- dried a-SiO₂ with strained, exposed Si sites and 1.4 free OH/nm², reaction Mo(CO)6 → Mo(CO)5* + CO, 1.45 nm² surface unit cell, gas-phase pressure of 10 Pa: transition-state theory on HSE06-D3(BJ)//r2SCAN+rVV10 (remark: r2SCAN+rVV10 missed its lab check on sticking probabilities; one patch of a glass that a learned potential made; the slab has a lower form) Arrhenius activation energy of the reaction from the adsorbed state at 250 °C 1.29 eV, common logarithm of the forward reaction rate coefficient (per second, from the adsorbed state) at 250 °C 0.9, decadic logarithm of the reverse reaction rate constant, k in s⁻¹, at 250 °C 8.1, log10 of the reaction probability at 250 °C -9.9
- amorphous InGaZnO4 of low density (5.53 g/cm³), O atom (bonded to 2 In and 2 Zn at 1.90 to 2.21 Å), defect-free, quenched sample 2: HSE06 on r2SCAN geometries (remark: such values missed their lab check; a learned potential made the glass) C_Q(¹⁷O) -1.51 MHz
- bare Ru(0001), surface Ru atom (bonded to 9 Ru, and to C of the adsorbate; level with the adsorbate-free surface's top heavy atom; one of 3 alike) beside intact adsorbed CH3, coverage 0.99 per nm²: PBEsol ΔSCF on r2SCAN+rVV10 geometries Ru 3d5/2 core-level binding energy relative to EF (calibrated against one experimental peak) 279.80 eV, Ru 3d5/2 binding energy shift relative to the substrate peak -0.19 eV
- the second transition state in the aqueous cleavage of the Si-Si bond of SiH2(OH)-Si(SiH3)2GeH3 (a cluster model of SiGe) by HF, 3 further explicit waters, etchant at 1 mol/L, associative path; at this point: Si-Si breaks: ωB97M-V/SMD//B3LYP-D4 Si–Si(leaving group) Wiberg bond index 0.11, partial charge on the central Si from IAO population analysis 1.41 e, IAO charge on the leaving Si -0.49 e